DFT results

Within PW91, the (010) surface of In3PAsSb (Imm2) (4.4 Å film) is found to have a conduction band minimum below the vacuum level of 3.80 eV.
Within r²SCAN, FeNiB2 (P21/m) is found to have an average volume per atom of 7.7 Å³ per atom.
Within PET-OMAD-S (machine-learned potential), tin monosulfide (SnS) (No. 62) is found to have an E_f of -0.50 eV/atom. Experimentally, it has a formation enthalpy of -100 kJ/mol (298 K).
Within GGA-PBE, CuAgIn2Se4 (No. 82) is found to have an E_f of -0.43 eV/atom.
S substituting for B in Re7B3 (P63mc) (8.33% S) was studied in r²SCAN, where its unit-cell parameter a equals 7.526 Å, its lattice constant c equals 4.924 Å, its average nearest-neighbor distance at the 6-coordinate dopant site equals 2.304 Å and its relative variation of the volume per atom equals 1.271 %.
Within PW91, Cr4MnVO8 (No. 216) (remark: not the ground state) is found to have an average volume per atom of 10.8 Å³ per atom.
Within GGA-PBEsol, the (100) surface of β-BaCu2S2 (3.9 Å slab) is found to have a specific surface energy of 0.62 J m-2.
A neutral Sn self-interstitial in TaSn3Se8 (No. 10) (24-atom supercell, referenced to the pure elements) was studied in LAK (remark: doubtful: it includes the strain energy of another functional's geometry), where its formation energy equals 2.18 eV.